2D layered perovskite Cs3Sb2I9
functional: r2SCAN+rVV10
bulk modulus B: 14 GPa

Ba6Pd2Ge (space group Fmmm)
functional: r2SCAN+rVV10
bulk modulus B: 18 GPa

YMgAl4 (space group Immm)
functional: r2SCAN
bulk modulus B: 68 GPa

PdPt2Ga6 (space group P-3m1)
functional: r2SCAN
bulk modulus B: 126 GPa

NbIrB3 (space group Cmcm)
functional: r2SCAN
bulk modulus B: 317 GPa

Sc4Pd2CuAl (space group R-3m)
functional: r2SCAN
bulk modulus B: 103 GPa

filled skutterudite ThOs4As12
functional: r2SCAN
bulk modulus B: 149 GPa

AgRhF6 (space group P-1)
functional: r2SCAN
bulk modulus B: 30 GPa

La2ScZn3Ga4 (space group P-4m2)
functional: r2SCAN
bulk modulus B: 75 GPa

FeCo6Ga5 (space group Cmmm)
functional: r2SCAN
bulk modulus B: 181 GPa

Mg3ZnBi (space group P2_1/m)
functional: r2SCAN
bulk modulus B: 42 GPa

Hf2ZrC2 (space group R-3m)
functional: r2SCAN
bulk modulus B: 163 GPa